According to TM, BiAuSrBa (F-43m) has an electron effective mass of 0.13 m₀.